Calculated properties

In5GaAlN7 in R3m
functional: PBEsol
conduction-band effective mass: 0.11 m_0

C2H4N2Te2 in P2_1/c
functional: r²SCAN+D3(BJ)
conduction-band effective mass: 1.05 m_0